DD-r2SCAN + one-dimensional multiphonon theory with HSE06 coupling run on 4H-SiC, vacancy on the silicon sublattice complexed with a vacancy on the carbon sublattice, at the h site of Si and the k site of C, spin moment 1 μB in charge state +1 and 2 μB in charge state 0 (remark: the spin is unsure; may be a broken-symmetry spin state; other routes probably dominate; such values missed their lab check badly, and real capture can be far faster) finished: direct multiphonon capture cross-section at 300 K (hole capture at charge 0) = 6.9e-20 cm²
DD-r2SCAN + one-dimensional multiphonon theory with HSE06 coupling run on wurtzite GaN, antisite gallium on the nitrogen sublattice, total magnetization (μB): 3 for q = +1, 2 for q = 0 (remark: from an extrapolated curve; other routes probably dominate; such values missed their lab check badly, and real capture can be far faster) finished: direct multiphonon capture cross-section at 300 K (electron capture at charge +1) = 1.5e-18 cm²
DD-r2SCAN + one-dimensional multiphonon theory with HSE06 coupling run on beta-Si3N4, manganese at the silicon position, total magnetization (μB): 3 for q = 0, 4 for q = -1 (remark: from an extrapolated curve; other routes probably dominate; such values missed their lab check badly, and real capture can be far faster) finished: direct multiphonon capture cross-section at 300 K (hole capture at charge -1) = 1e-15 cm²
DD-r2SCAN + one-dimensional multiphonon theory with HSE06 coupling run on tetragonal HfSiO4 (I4_1/amd, tetragonal), hydrogen interstitial defect, total magnetization (μB): 1 for q = 0, 0 for q = -1 (remark: one charge is never the lowest (negative U); one vibration describes it poorly; other routes probably dominate; such values missed their lab check badly, and real capture can be far faster) finished: direct multiphonon capture cross-section at 300 K (hole capture at charge -1) = 2.3e-21 cm²